Computed values

aqueous Si-N bond scission in Si(OH)3-N(SiH3)2 (a cluster representing silicon nitride) by HF in the presence of H3O⁺, 3 further explicit waters, etchant at 1 mol/L, its parts already together, associative path by DLPNO-CCSD(T)/CBS//B3LYP-D4 plus ωB97M-V/SMD solvation (remark: this method missed its lab check) -> Gibbs energy of the reactant complex relative to the separated reactants (25 °C) 19.4 kJ/mol
dimerized Si0.5Ge0.5(100)-(2×1) with all dimer atoms singly capped by hydrogen, etch step (*GeH)(*Si)2SiH + H2O2(g) → (*Si)2SiH(OH) + *GeH(OH) (H2O2 breaking the Si-Ge dimer bond), at the Si that starts bonded to H at 1.49, Si at 2.35, Si at 2.36 and Ge at 2.46 Å, whose 2.46 Å bond breaks, 1.22 nm² cell by RPBE//r²SCAN+rVV10 (remark: not checked against measurements; one random arrangement of the alloy) -> adsorption energy before reaction (negative if bound) 0.10 eV, reaction energy (from the separated reactants to the product) -3.83 eV
α-cristobalite SiO2(101) with 4.9 single silanols per nm², band of the O-H stretch of weakly hydrogen-bonded OH bonded to Si (the lower in wavenumber of 2 such; one mode per cell) at the reacting site after the step O-MoOCl3* + H2O → O-MoOCl2(OH)* + HCl (earlier: MoOCl4 binds at O-H and loses Cl as HCl), 1.6 nm² cell by rev-vdW-DF2 (remark: the product may have lower forms) -> mean length of the stretching bonds 0.980 Å
gas-phase reaction BCl2OH + H2O → BCl(OH)2 + HCl by transition-state theory with Eckart tunneling on r²SCAN-D4//ωB97X-D3(BJ) (remark: the same calculation in ωB97M-V missed its lab check on rates) -> log10 of the rate constant in cm³ molecule⁻¹ s⁻¹ (100 °C, high-pressure limit) -18.1, log10 of the rate constant in cm³ molecule⁻¹ s⁻¹ (200 °C, high-pressure limit) -17.2, log10 of the rate constant in cm³ molecule⁻¹ s⁻¹ (300 °C, high-pressure limit) -16.5, log10 of the rate constant in cm³ molecule⁻¹ s⁻¹ (400 °C, high-pressure limit) -16.0
2H-aluminum nitride, carbon–magnesium defect pair (C_N–Mg_Al), charge 0, spin 1, about Cs symmetry, nucleus: Al with 3 N at 1.85 to 1.88 Å and 1 C at 2.01 Å, 2.01 Å from the atom with the most spin, mean of 2 alike by PBEsol on HSE06 geometries (remark: the ground state is unsure) -> quadrupole coupling eQVzz/h of ²⁷Al 7.54 MHz, net spin on the atom (in its Voronoi cell) 0.055 electrons
sapphire (alumina), interstitial tungsten atom (W_i), net spin 1 μB at charge +3 and 2 μB at charge +2, in a metastable form at charge +3 by DD-r²SCAN (remark: one charge is never the lowest (negative U); the same atoms are lower as another defect; such barriers missed their lab check, and real ones can be far lower) -> Marcus capture barrier (hole capture at charge +2) 1.77 eV
reaction Ru(tmm)(CO)3* → Ru(tmm)(CO)2* + CO* on Al-terminated RuAl(100) precovered with 3.1 CH3CH(CH2)CH3 per nm², 1.61 nm² cell, tmm: trimethylenemethane by r²SCAN+rVV10//rev-vdW-DF2 (remark: the same calculation in rev-vdW-DF2 missed its lab check on clean surfaces' barriers; any barrier to entering the layer is left out) -> energy of the transition state relative to the gas-phase reactant -0.77 eV
reaction NH* + O* → OH* + N* on Al/Cu-terminated η2-CuAl(001) (axes b < c < a) by optB88-vdW//rev-vdW-DF2 (remark: not checked against measurements) -> reaction energy (each species adsorbed separately) 0.69 eV
Cl/ZrN(100) with 9.5 Cl atoms nm⁻² adsorbed on the originally clean surface, reaction HCl(g) → Cl(surface) + 1/2 H2(g), 0.84 nm² cell by r²SCAN+rVV10 (remark: not checked against measurements) -> mean reaction energy (from zero up to this coverage) -1.99 eV
amorphous InGaZnO4 with 6.9 OH per nm², band of the symmetric C-H stretch of CH3 bonded to C (3 modes per cell) at the reacting site after the step O-H* + Si(OEt)4 → O-Si(OEt)3* + EtOH, 1.2 nm² cell by r²SCAN+rVV10 (remark: not checked against measurements; one small patch, and a learned potential made the glass; the product may have lower forms) -> infrared intensity (per cell, field normal to the surface) 3.1 km/mol
La2O3(0001) (hexagonal, hydroxylated, 10.0 OH/nm²), band of the bend of OH bonded to three La (the 3rd highest in wavenumber of 4 such; 3 modes per cell) at the reacting site after the step O-H* + O-HfCl3* → (O)2HfCl2* + HCl (earlier: HfCl4 binds at O-H and loses Cl as HCl), 1.2 nm² cell by r²SCAN+rVV10 (remark: such values missed their lab check in r2SCAN+rVV10; one of several forms of this termination; the product may have lower forms; less sure, as it couples to atoms that were held) -> harmonic wavenumber (intensity-weighted mean) 509 cm-1, harmonic wavenumber with D in place of H 377 cm-1
(0001)-oriented β-Si3N4 with 6.0 NH2 and 6.0 NH surface species per nm², band of the wag of NH2 bonded to Hf and Si (mixed with the rock of NH2 bonded to Si; the 3rd highest in wavenumber of 4 such; one mode per cell) at the reacting site after the step N-H* + HfBr4 → N-HfBr3* + HBr, 1.5 nm² cell by GGA-PBEsol (remark: not checked against measurements; the product may have lower forms) -> infrared intensity (per cell, field normal to the surface) 55 km/mol
beta-gallium oxide, carbon–zinc defect pair (C_O–Zn_Ga), charge +3, on the O site with 3 Ga at 1.84 to 1.94 Å and the Ga site with 4 O at 1.84 to 1.87 Å, atom: Zn with 3 O at 1.89 to 2.33 Å and 2 Ga at 2.44 to 2.58 Å, part of the defect by PBEsol ΔSCF on r²SCAN geometries (remark: such values missed their lab check, which had only other elements) -> core-level Zn 2p binding-energy shift (relative to Zn on Ga's site at charge -1) 2.55 eV
pre-reactive complex for the protonolysis reaction Ta(CH3)3Cl2 + CH3CH2OH → Ta(CH3CH2O)(CH3)3Cl + HCl in the gas phase, singlet by PW6B95-D3(BJ)//ωB97X-D3(BJ) (remark: not checked against measurements) -> enthalpy at 298 K relative to the separated reactants -31.0 kJ/mol
silicon [Fd-3m], interstitial Ta at the perfect 60° dislocation, Burgers vector 1/2⟨110⟩, line along ⟨110⟩, glide plane (111), core structure: glide set, with a 5/7 ring and its core atoms paired along the line, one defect per 15.4 Å of line by r²SCAN (remark: this method missed its lab check) -> binding energy to the dislocation (positive if they attract, Fermi level 0.21 eV above the valence band) 0.91 eV, binding energy to the dislocation (positive if they attract, Fermi level 0.34 eV above the valence band) 0.84 eV
amorphous indium gallium oxide (2:1 In:Ga) with one O replaced by Cl, at an O site originally bonded to Ga at 1.86 Å, Ga at 1.94 Å, In at 2.26 Å by DD-PBE0 (remark: a learned potential made the glass; not checked against measurements; one site in one model; includes a lasting rearrangement of the glass) -> Fermi level, counted upwards from the conduction band minimum, at which the ion takes two electrons and parts into a neutral O vacancy and a distant ion (charge +1) 0.88 eV
Si at the coincidence interface of Ru(0001) with Ti(0001), one solute atom per 1.01 nm², matched at 16:13 surface cells, rotated by 13.9°, Ti strained by 2.2% and 2.2% by RPBE (remark: the same calculation in r2SCAN missed its lab check; an idealized interface, with no sites tried inside the Ti; a lower structure may exist; the conductor would break within itself first) -> Rice-Wang change in the work of separation per solute atom (negative if embrittling) (solute on the Ru fracture surface) -0.48 eV
reaction C2H6* → 2 CH3* on Al-terminated D023-ZrAl3(110) by rev-vdW-DF2 (remark: not checked against measurements) -> reaction energy (each species adsorbed separately) 0.05 eV
4 layers of GaSe stacked AbbA CaaC AccA CaaC (anion sites in capitals), sites lettered from the bottom, anions in capitals by HSE06 on r²SCAN+rVV10 geometries (remark: not checked against measurements) -> mean electrostatic potential at layer 2's atoms minus layer 1's (from the bottom) 24.1 mV, mean electrostatic potential at layer 3's atoms minus layer 2's (from the bottom) 0.2 mV, mean electrostatic potential at layer 4's atoms minus layer 3's (from the bottom) -8.8 mV
gaseous AsH(NiPr2), name: (diisopropylamido)hydridoarsenic by ωB97M-V//ωB97X-D3(BJ) (remark: not checked against measurements) -> adiabatic ionization energy 6.46 eV
a-InGaZnO (In:Ga:Zn = 1:4:1), O atom (neighbours Ga at 1.84 Å (which has 4 O), Ga at 1.89 Å (4 O), Ga at 2.15 Å (3 O); 3.27 Å from the defect) at an O vacancy holding one H (charge -1; as H on metal; the missing O was bonded to 1 In and 2 Ga; nearest metals In at 1.7 Å, Ga at 1.9 Å, Ga at 1.9 Å, Ga at 3.2 Å and Ga at 3.6 Å) by r²SCAN (remark: such values missed their lab check; a learned potential made the glass; metals trap two of the electrons, and in HSE06 such forms are almost never as stable as charge +1) -> quadrupole coupling C_Q of ¹⁷O 4.99 MHz, field-gradient asymmetry η 0.65
glassy In2O3, In atom (bonded to 6 O; to 5 O without the defect; 2.57 Å from the defect) at interstitial H (charge -1; as a hydroxyl; nearest metals In at 2.4 Å, In at 2.6 Å, In at 2.6 Å, In at 2.9 Å and In at 2.9 Å) by HSE06 on r²SCAN geometries (remark: such values missed their lab check, which had only other elements; a learned potential made the glass; it may ionize in a larger cell; metals trap two of the electrons, and in HSE06 such forms are almost never as stable as charge +1; includes a lasting rearrangement of the glass) -> quadrupole coupling C_Q of ¹¹⁵In -147 MHz
Co monomer at a close-packed step on Nb(110) by r²SCAN+rVV10 (remark: this method missed its lab check on barriers; functionals disagree on its spin; the slab's magnetism may be an artefact) -> hopping barrier on the upper terrace 0.328 eV, hopping barrier along the step's foot 0.366 eV, barrier for descending the step by a hop, from its upper edge 1.026 eV, Ehrlich-Schwoebel barrier by a hop (descent saddle less terrace saddle) 0.800 eV, barrier for descending the step by exchange, from its upper edge 0.396 eV, Ehrlich-Schwoebel barrier by exchange (descent saddle less terrace saddle) 0.170 eV
aqueous cleavage of the Si-C bond of Si(OH)2F-CH2SiH3 (a cluster model of SiC or SiCO) by HF with H3O⁺, 3 further explicit waters, etchant at 1 mol/L, its parts already together, an alternative to the lowest path found, associative path by LC-ωPBE-D3(BJ)/SMD//B3LYP-D4 (remark: this method missed its lab check) -> Gibbs energy barrier at 25 °C (largest rise from the reactants or any minimum reached first) 155.9 kJ/mol
thermal ALD recipe for Ni2Al3 that doses Ni(PF3)4 and then AlH3(N(CH3)3) onto the Al-terminated Ni2Al3(10-11) substrate, doses: 10 Pa for 2 s then 100 Pa for 10 s, with 5 s purges by a mean-field microkinetic model on rev-vdW-DF2 (worse than guessing on published processes) (remark: this model missed its lab check; the cycles deposit an excess of the co-reactant's metal, with solid AlN favoured; the co-reactant alone keeps depositing its own metal) -> net Al growth per cycle (200 °C) 1.6e+06 atoms/nm², net Ni growth per cycle (200 °C) 0.00 atoms/nm², net Al growth per cycle (300 °C) 1.2e+07 atoms/nm², net Ni growth per cycle (300 °C) 0.00 atoms/nm², net Al growth per cycle (400 °C) 1.1e+07 atoms/nm², net Ni growth per cycle (400 °C) 0.00 atoms/nm²
Ga3AlP4 [P-43m], cobalt substituting for gallium (Co_Ga), an ordered alloy, with the pure elements as reservoirs by HSE (remark: a hybrid suits this metal reservoir poorly; not checked against measurements) -> formation energy with Fermi level in mid gap 0.57 eV, most stable charge with Fermi level in mid gap -1 e, formation energy with Fermi level at valence band top (charge 0) 1.45 eV, formation energy with Fermi level at valence band top (charge -1) 1.71 eV
a 4-atom Nb cluster on bare cubic TaN(100), distorted, unreacted with the surface by r²SCAN+rVV10 (remark: this method missed its lab check; rests on an intact structure that is metastable against reacting with the surface; the slab's magnetism may be an artefact; a soft, vacancy-free slab, unlike the real crystal) -> energy of the heaped or upright form less the flat-lying form 2.75 eV
aqueous [Ag(C2HO4)(H2O)2], T-shaped, singlet, ligand bound by 1 carboxyl O, protonated at carboxyl O; ligand, in any protonation state: oxalate by ωB97M-V/SMD//B3LYP-D4 with 12 explicit outer waters -> total intrinsic atomic orbital charge on the outer waters -0.04 e
a free-standing (011) film of 8 cation layers cut from polar orthorhombic (Pca21) Hf0.5Zr0.5O2, polar axis c, Hf and Zr in alternate planes, with 3 × (O added as a peroxide) on each face per 37 Å² cell by r²SCAN+rVV10 (remark: not checked against measurements) -> spacing between cation layers 1 and 2 (counted from the polarization's positive face) 1.565 Å, spacing between cation layers 2 and 3 (counted from the polarization's positive face) 1.945 Å, spacing between cation layers 3 and 4 (counted from the polarization's positive face) 1.706 Å, spacing between cation layers 4 and 5 (counted from the polarization's positive face) 1.866 Å, spacing between cation layers 5 and 6 (counted from the polarization's positive face) 1.742 Å, spacing between cation layers 6 and 7 (counted from the polarization's positive face) 1.943 Å
the reaction IrF* → Ir* + F* on Ir(111) precovered with 3.9 N per nm², 1.03 nm² cell by harmonic transition-state theory on RPBE//rev-vdW-DF2 -> log10 of the forward rate constant in s⁻¹ (200 °C) -4.9, log10 of the forward rate constant in s⁻¹ (300 °C) -1.9, log10 of the forward rate constant in s⁻¹ (400 °C) 0.3, log10 of the backward rate constant in s⁻¹ (300 °C, per site at unit coverages) 9.2
adsorbate cyclo[CH(SiH3)CHCHCHCH] on a Ti5Si3(0001) slab with Si and Ti both in the terminating layer by rev-vdW-DF2 (remark: this method missed its lab check; the program warned about an electronic state; some starts fell apart, so it may be short-lived) -> adsorption energy (negative if bound) -2.68 eV, formation energy (against SiH4(g), CH4(g) and H2(g)) 3.32 eV
near-interfacial F_i defect in an a-HfO2/a-InGaZn4O7 stack, 0.4 Å into the amorphous InGaZn4O7 from interface 2, bonded to 2 Hf at charge +1, bonded to 1 Hf at charge -1 by r²SCAN (remark: one site in one model; includes a wider rearrangement of the stack; involves a charge at which the stack's own anions bond to each other; the defect moves or rebonds away from this site; not converged with the cell's size; its depth differs with its charge; the same calculation in HSE06 missed its lab check) -> effective correlation energy U (charge 0) -1.07 eV